First-principles data

[r2SCAN+rVV10 with HSE06 band edges] yellow TlI(001) covered by trigonal Sb2Te(0001) (remark: this method failed a lab check: a barrier's change between two metals on one substrate): electron barrier = 0.88 eV